Calculated properties

hybrid DFT (HSE06) gives a Ni_{i} center in hexagonal gallium nitride (charge +2, spin 1, about C3v symmetry, nucleus: Ga with 4 N at 1.84 to 2.06 Å and 1 Ni at 2.29 Å, 2.29 Å from the atom with the most spin, mean of 3 alike) a ⁶⁹Ga quadrupole coupling constant of -52.2 MHz, a η_EFG of 0.22, a spin density integrated over the atom's Voronoi cell of -0.005 electrons, a s-orbital spin population in the atom's PAW sphere of -0.002 electrons and a site-projected net spin of p character (PAW sphere) of -0.002 electrons.

DD-PBE0 on HSE06 geometries gives a v_{In}-Hf_{In} pair in IGZO (InGaZnO4) (space group P2/m, no. 10) (Ga and Zn ordered in rows, charge -1, spin 1/2, on the In site with 6 O at a mean 2.19 Å and the In site with 6 O at a mean 2.19 Å, about C1 symmetry, nucleus: Ga with 5 O at 1.87 to 2.17 Å, 4.8 Å from the atom with the most spin) a ⁶⁹Ga quadrupole coupling constant of 8.48 MHz and a spin density integrated over the atom's Voronoi cell of 0.000 electrons.